Simulation summary

Crystal, Symmetry, System, Theory, Remark, Result
aluminum nitride (AlN), -, "hydrogen-nitrogen pair (H(i)–N(i)), charge -2, Cs symmetry, local vibrational mode: the 2nd highest of 4", PBEsol at r2SCAN's lattice, -, harmonic frequency calculated in the 72-atom host supercell with one k-point 1321 1/cm
α-aluminum oxide, -, "carbon-yttrium pair (C(Al)–Y(Al)), charge +1, C1 symmetry, local vibrational mode: the highest of 3", DFT (r2SCAN), "its lab check passed, but had no case like this", wave number within the harmonic approximation 1427 1/cm; ω_harm (¹²C → ¹³C at the defect's C) 1386 1/cm
"hydroxylated monoclinic HfO2(-111), with 2.3 terminal OH and 2.3 bridging OH per nm²", -, "band of the bend of OH bonded to two Hf (the 3rd highest in wavenumber of 5 such; one mode per cell) at the reacting site after the step (O)2HfCl2* + H2O → (O)2HfCl(OH)* + HCl (earlier: HfCl4 binds at O-H and loses Cl as HCl, then the grafted group loses Cl as HCl to another O-H), 1.3 nm² cell", DFT (PBEsol), such values missed their lab check in r2SCAN+rVV10; the product may have lower forms, wave number (harmonic) 875 1/cm
diamond cubic Si, Fd-3m, "B on Si's site next to interstitial H, charge 0, C3v symmetry, local vibrational mode: the 2nd highest of 3, 2-fold degenerate", PBEsol at r2SCAN's lattice, -, harmonic frequency calculated in the 64-atom host supercell with one k-point 663 1/cm
gaseous Co(O)H2⁺, -, "triplet, rearranged, cation of: dihydridooxocobalt", ωB97X-D3(BJ), -, harmonic frequency 1 of 6 (lowest to highest) 141 1/cm; harmonic frequency 2 of 6 (lowest to highest) 409 1/cm; harmonic frequency 3 of 6 (lowest to highest) 587 1/cm; harmonic frequency 4 of 6 (lowest to highest) 1665 1/cm; harmonic frequency 5 of 6 (lowest to highest) 3820 1/cm; harmonic frequency 6 of 6 (lowest to highest) 3897 1/cm
"hydroxylated α-cristobalite SiO2(101) (single silanols, 4.9 OH/nm²)", -, "gain peak (mostly the antisymmetric deformation of CH3 bonded to In) in the infrared difference spectrum (after less before, reacting groups only, field normal to the surface, 20 cm-1 line width) of the step O-H* + InMe3 → O-InMe2* + CH4, slab model with a cell area of 1.6 nm²", r2SCAN+rVV10, such values missed their lab check in r2SCAN+rVV10; the product may have lower forms, wave number (harmonic) 1444 1/cm
monoclinic IGZO (InGaZnO4), P2/m, "nitrogen interstitial (N(i)), Ga and Zn ordered in rows, charge +2, C1 symmetry, local vibrational mode: the highest of 3 found about its light atoms", RPBE at r2SCAN's lattice, "its lab check passed, but had no case like this; further local modes may be missing", wave number within the harmonic approximation 1142 1/cm
"NH2/NH-terminated β-Si3N4(0001) (6.0 NH2 nm⁻², 6.0 NH nm⁻²)", -, "gain peak (mostly the antisymmetric deformation of CH3 bonded to N) in the infrared difference spectrum (after less before, reacting groups only, field normal to the surface, 20 cm-1 line width) of the step N-H* + SiMe2(NMe2)2 → N-SiMe2(NMe2)* + HNMe2, slab model with a cell area of 1.5 nm²", r2SCAN+rVV10, such values missed their lab check in r2SCAN+rVV10; the product may have lower forms, wave number (harmonic) 1505 1/cm
H–Ge(100)(2×1) with one Ge–H bond per dimer atom, -, "band of the umbrella of CH3 bonded to N (3 modes per cell) at the reacting site after the step Ge-H* + Hf(NEtMe)4 → Ge-Hf(NEtMe)3* + HNEtMe, slab model with a cell area of 1.3 nm²", rev-vdW-DF2, the product may have lower forms, harmonic vibrational frequency (intensity-weighted average) 1404 1/cm
CuAu-type As2GaIn, -, "silicon-hydrogen pair (Si(Ga)–H(i)), In and Ga in alternate (001) planes (the real alloy is mostly random), charge 0, Cs symmetry, local vibrational mode: the 3rd highest of 5, a bend or wag of H across its bond to Si", RPBE at r2SCAN's lattice, -, harmonic frequency calculated in the 64-atom host supercell with one k-point 787 1/cm
monoclinic HZO (HfZrO4), Pc, "scandium-hydrogen pair (Sc(Hf)–H(i)), polar orthorhombic phase, Hf and Zr in alternate (001) planes, charge 0, C1 symmetry, local vibrational mode: the 3rd highest of 3, a bend or wag of H across its bond to O", RPBE at r2SCAN's lattice, may lie within the host's longitudinal optical band, wave number within the harmonic approximation 783 1/cm
"amorphous Si2N2O with 1.7 NH2, 3.4 OH and 3.4 NH per nm²", -, "band of the O-H stretch of OH bonded to Si (the lower in wavenumber of 2 such; one mode per cell), 1.2 nm² cell", r2SCAN+rVV10, "such values missed their lab check in r2SCAN+rVV10; one small patch, and a learned potential made the glass", wave number (harmonic) 3750 1/cm; ν_anh (Morse estimate) 3555 1/cm; vibrational wavenumber in the harmonic approximation with hydrogen exchanged for deuterium 2730 1/cm
gaseous IrO2F⁺, -, "doublet, cation of: fluorodioxoiridium", ωB97X-D3(BJ), -, harmonic frequency 1 of 6 (lowest to highest) 124 1/cm; harmonic frequency 2 of 6 (lowest to highest) 173 1/cm; harmonic frequency 3 of 6 (lowest to highest) 291 1/cm; harmonic frequency 4 of 6 (lowest to highest) 765 1/cm; harmonic frequency 5 of 6 (lowest to highest) 887 1/cm; harmonic frequency 6 of 6 (lowest to highest) 1132 1/cm
gaseous MoO2Br⁺, -, "singlet, cation of: bromodioxomolybdenum", ωB97X-D3(BJ), -, harmonic frequency 1 of 6 (lowest to highest) 191 1/cm; harmonic frequency 2 of 6 (lowest to highest) 198 1/cm; harmonic frequency 3 of 6 (lowest to highest) 343 1/cm; harmonic frequency 4 of 6 (lowest to highest) 428 1/cm; harmonic frequency 5 of 6 (lowest to highest) 1097 1/cm; harmonic frequency 6 of 6 (lowest to highest) 1147 1/cm
bare Ru(0001), -, "gain peak (mostly the C-H stretch of CH3 bonded to N; the 2nd highest in wavenumber of 4 such) in the infrared difference spectrum (after less before, reacting groups only, field normal to the surface, 20 cm-1 line width) of the step Hf(NMe2)4 → Hf(NMe2)3* + NMe2*, 1.0 nm² cell", r2SCAN+rVV10, such values missed their lab check in r2SCAN+rVV10; the product may have lower forms, wave number (harmonic) 2958 1/cm
ZrSiO4, I41/amd, "F on O's site next to interstitial H, charge -1, C1 symmetry, local vibrational mode: the 2nd highest of 4, a bend or wag of H across its bond to Si", DFT (r2SCAN), a nearby empty level may soften the modes too much, wave number within the harmonic approximation 1344 1/cm; harmonic frequency with ¹⁸O substituted for ¹⁶O at a nearby O site 1343 1/cm
cubic scandia, Ia-3, "hydrogen interstitial (H(i)), charge +1, C1 symmetry, local vibrational mode: the 3rd highest of 3, a bend or wag of H across its bond to O", HSE06 at r2SCAN's lattice, -, wave number within the harmonic approximation 919 1/cm
gaseous OsO2F⁺, -, "singlet, cation of: fluorodioxoosmium", ωB97X-D3(BJ), -, harmonic frequency 1 of 6 (lowest to highest) 106 1/cm; harmonic frequency 2 of 6 (lowest to highest) 213 1/cm; harmonic frequency 3 of 6 (lowest to highest) 363 1/cm; harmonic frequency 4 of 6 (lowest to highest) 807 1/cm; harmonic frequency 5 of 6 (lowest to highest) 1083 1/cm; harmonic frequency 6 of 6 (lowest to highest) 1172 1/cm
gaseous IrBr3⁺, -, "quartet, cation of: iridium tribromide", ωB97X-D3(BJ), a ground state's spin is unsure, harmonic frequency 1 of 6 (lowest to highest) 50 1/cm; harmonic frequency 2 of 6 (lowest to highest) 71 1/cm; harmonic frequency 3 of 6 (lowest to highest) 75 1/cm; harmonic frequency 4 of 6 (lowest to highest) 287 1/cm; harmonic frequency 5 of 6 (lowest to highest) 337 1/cm; harmonic frequency 6 of 6 (lowest to highest) 344 1/cm
rhombohedral perovskite LAO, -, "hydrogen interstitial (H(i)), charge +1, C1 symmetry, local vibrational mode: the 3rd highest of 3, a bend or wag of H across its bond to O", PBEsol at r2SCAN's lattice, -, wave number within the harmonic approximation 1030 1/cm
gaseous RuHCl⁻, -, "quartet, anion of: chlorohydridoruthenium", ωB97X-D3(BJ), -, harmonic frequency 1 of 4 (lowest to highest) 223 1/cm; harmonic frequency 2 of 4 (lowest to highest) 227 1/cm; harmonic frequency 3 of 4 (lowest to highest) 296 1/cm; harmonic frequency 4 of 4 (lowest to highest) 1639 1/cm
4H-SiC, P63mc, "C on Si's site next to interstitial C, 4H polytype, charge +2, Cs symmetry, local vibrational mode: the highest of 5, shared by the defect's C and C", HSE06 at r2SCAN's lattice, -, wave number within the harmonic approximation 1449 1/cm
GaN(0001) with NH3 on one quarter of the topmost Ga atoms and NH2 on all the others, -, "band of the rock of NH3 bonded to Ga (mixed with the rock of NH2 bonded to Ga; wag of NH2 bonded to Ga; the lower in wavenumber of 2 such; 5 modes per cell), slab model with a cell area of 1.0 nm²", rev-vdW-DF2, the slab has an unscreened polarization field, harmonic vibrational frequency (intensity-weighted average) 879 1/cm
gaseous InH3⁺, -, "doublet, in loosely held pieces, cation of: indium trihydride", ωB97X-D3(BJ), -, harmonic frequency 1 of 6 (lowest to highest) 238 1/cm; harmonic frequency 2 of 6 (lowest to highest) 423 1/cm; harmonic frequency 3 of 6 (lowest to highest) 645 1/cm; harmonic frequency 4 of 6 (lowest to highest) 657 1/cm; harmonic frequency 5 of 6 (lowest to highest) 2020 1/cm; harmonic frequency 6 of 6 (lowest to highest) 2082 1/cm